First-principles data

compound & symmetry & system & method & atomic volume [Å³ per atom] \\
\hline
TlY2CsSe4 & P-6m2, No. 187 & +1% uniaxial deformation along [0001] & MS-B86bl & 31.8 \\